formula & symmetry & case & method & remark & result \\
\hline
2H-CuAlO₂ & - & N replacing O (NO) & HSE06 & further charges may be stable & (0/-) level relative to the valence band maximum 0.79 eV; (0/-) level's depth below the conduction band minimum 2.70 eV \\
orthorhombic Hg2 Mg1 Se3 & Imm2 & interstitial Hg (Hgᵢ) & HSE06 & further charges may be stable & (2+/+) level relative to the valence band maximum 0.95 eV; (2+/+) level's depth below the conduction band minimum 0.02 eV; (+/0) level relative to the valence band maximum 0.97 eV; (+/0) level's depth below the conduction band minimum 0.00 eV \\
Bi3Ga5O12 & Ia-3d & O vacancy & r2SCAN with HSE06 band edges & further charges may be stable & (2+/0) level relative to the valence band maximum 2.13 eV; (2+/0) level's depth below the conduction band minimum 2.28 eV \\
rock-salt SrSe & Fm3̄m & O replacing Se (OSe) & HSE06 & further charges may be stable & (2+/0) level relative to the valence band maximum 0.06 eV; (2+/0) level's depth below the conduction band minimum 3.01 eV \\
tetragonal Bi1 La1 O1 Se2 & P4/nmm & O vacancy (VO) & HSE06 & further charges may be stable; By its imaginary polar vibration the perfect crystal would distort at 0 K, and these numbers are for the undistorted form & (2+/+) level relative to the valence band maximum 1.02 eV; (2+/+) level's depth below the conduction band minimum 0.00 eV; (+/0) level relative to the valence band maximum 1.02 eV; (+/0) level's depth below the conduction band minimum 0.00 eV \\
rhombohedral Ba3 Na1 O6 Ta1 & R3̄c & Na on the Ba site (NaBa) & r2SCAN with HSE06 band edges & - & (0/-) level relative to the valence band maximum 1.05 eV; (0/-) level's depth below the conduction band minimum 3.87 eV \\
orthorhombic Ca3 N3 V1 & Cmcm & O replacing N (O_N), site 8g at 0.19 0.62 0.25 & HSE06 & - & (+/0) level relative to the valence band maximum 1.30 eV; (+/0) level's depth below the conduction band minimum 0.59 eV \\
K2NiF4-type Ca2SiO4 & I4/mmm & Fe on Ca's site & r2SCAN with HSE06 band edges & - & (2+/+) level relative to the valence band maximum 0.60 eV; (2+/+) level's depth below the conduction band minimum 5.53 eV; (+/0) level relative to the valence band maximum 2.40 eV; (+/0) level's depth below the conduction band minimum 3.73 eV; (0/-) level relative to the valence band maximum 4.40 eV; (0/-) level's depth below the conduction band minimum 1.72 eV \\
beta-Si₃N₄ & P6₃/m & Pd replacing Si (PdSi) & DD-RSH-CAM & - & (+/0) level relative to the valence band maximum 0.82 eV; (+/0) level's depth below the conduction band minimum 6.10 eV; (0/-) level relative to the valence band maximum 2.05 eV; (0/-) level's depth below the conduction band minimum 4.87 eV; (-/2-) level relative to the valence band maximum 2.89 eV; (-/2-) level's depth below the conduction band minimum 4.02 eV \\
cubic Te1 Zn1 & F4̄3m & Zn vacancy (VZn) & r2SCAN+rVV10 with HSE06 band edges & further charges may be stable & (-/2-) level relative to the valence band maximum 0.70 eV; (-/2-) level's depth below the conduction band minimum 1.62 eV \\
Y3Cu3Sb4 & I-43d & Mg on Y's site & HSE06 & - & (0/-) level relative to the valence band maximum 0.01 eV; (0/-) level's depth below the conduction band minimum 0.61 eV \\
wurtzite GaP & P63mc & P vacancy & DD-RSH-CAM & further charges may be stable & (+/-) level relative to the valence band maximum 1.16 eV; (+/-) level's depth below the conduction band minimum 1.13 eV; (-/3-) level relative to the valence band maximum 1.88 eV; (-/3-) level's depth below the conduction band minimum 0.42 eV \\
α-Al₂O₃ & - & Si-Cl pair (SiAl–ClO) & HSE06 & - & (2+/0) level relative to the valence band maximum 6.08 eV; (2+/0) level's depth below the conduction band minimum 2.02 eV; (0/-) level relative to the valence band maximum 7.21 eV; (0/-) level's depth below the conduction band minimum 0.90 eV \\
tetragonal Be1 Se2 Zn1 & I4̄2d & Se on the Zn site (SeZn) & HSE06 & - & (2+/+) level relative to the valence band maximum 0.16 eV; (2+/+) level's depth below the conduction band minimum 3.45 eV; (+/0) level relative to the valence band maximum 0.69 eV; (+/0) level's depth below the conduction band minimum 2.92 eV; (0/-) level relative to the valence band maximum 2.10 eV; (0/-) level's depth below the conduction band minimum 1.51 eV \\
orthorhombic Cd2 O3 Zn1 & Imm2 & Al replacing Zn (AlZn) & HSE06 & further charges may be stable & (+/0) level relative to the valence band maximum 1.25 eV; (+/0) level's depth below the conduction band minimum 0.01 eV \\
Ta2W2O11 & R-3m & O vacancy, site 18h at 0.16 0.84 0.08 & DD-RSH-CAM & further charges may be stable & (2+/+) level relative to the valence band maximum 3.63 eV; (2+/+) level's depth below the conduction band minimum 2.22 eV; (+/0) level relative to the valence band maximum 4.36 eV; (+/0) level's depth below the conduction band minimum 1.49 eV \\